First-principles data

RhCu2Be2 (P2/m) | DFT (r2SCAN) | energy of formation -0.32 eV per atom
Sc3PbC (Pm-3m) | DFT (r2SCAN) | computed band gap 0.00 eV
K2Sn2S5 (C2/c) | HSE06+D3 | net moment 0.00 μB per atom
NbPt2 (Immm), (0 1 3) facet | DFT (PBE) | surface energy 2.10 J/m²
antifluorite Be2Si | DFT (r2SCAN) | density 2.08 g/cm³ | cohesive energy 3.84 eV/atom | states at Fermi level 0.121 per eV per atom
ditellurium bromide (Te2Br) (P4/nmm) | r²SCAN+rVV10 | net moment 0.00 μB per atom
Ca5Pt2Bi (I4/mcm) | DFT (r2SCAN) | energy of formation -0.93 eV per atom
Si: silicon with 2 B and 1 Pt added, and 1 Si removed, in charge state −2, structure bae8dd | PBEsol | energy from the start 0.21 eV